First-principles data

Q: What does optB88-vdW//rev-vdW-DF2 give for the reaction N2O* → N2* + O* on Rh(111) precovered with 1.9 (EtCp) per nm² (1.57 nm² cell) (remark: not checked against measurements)?
A: The ΔE_rxn (species adsorbed separately) is -2.26 eV.